First-principles data

| Compound | Symmetry | Functional | Formation energy [eV per atom] |
|---|---|---|---|
| SrMnHf2N4 | Cmcm | DFT (r2SCAN) | -1.47 |
| CeMgS3 | P2_1/m | DFT (r2SCAN) | -1.84 |
| Y4Fe3C5 | C2/m | DFT (r2SCAN) | -0.26 |
| Y3Pd3Al8 | Immm | DFT (r2SCAN) | -0.73 |
| Y7Ni16 | I-42m | DFT (r2SCAN) | -0.37 |
| C13H12N2O2 | P-1 | r2SCAN+rVV10 | -0.05 |
| C30H30HgN4 | P-1 | r2SCAN+rVV10 | 0.02 |
| La4IrSn | C2/c | DFT (r2SCAN) | -0.65 |